formula; system; theory; remark; decadic logarithm of the reactive sticking coefficient at 300 °C in the absence of blocking by the layer
reaction AlH3(N(CH3)3)* → AlH2(N(CH3)3)* + H* on Al-terminated θ-CuAl2(001) precovered with 2.2 acac per nm²; 1.83 nm² cell, acac: acetylacetonate; harmonic transition-state theory on r2SCAN+rVV10//rev-vdW-DF2; "the same calculation in rev-vdW-DF2 missed its lab check on clean surfaces' barriers; the layer has a lower arrangement that the search missed; the barrier may be too high, as the path starts above the reactants' lowest state; the layer rearranges into a higher form than its reference, and a lower one may exist; may be too fast, as any rise to the separated fragments isn't counted"; -1.9